Calculated properties

Task: estimate the DFT (LDA) result for GeSiO4(100) surface (No. 113) (slab thickness = 8.6 Å) (remark: doubtful: it includes the strain energy of another functional's geometry).
Answer: surface energy σ 1.46 J m⁻²